First-principles data

r2SCAN meta-GGA gives TaLuP2 (space group P6_3/mmc) an average volume per atom of 18 Å³ per atom.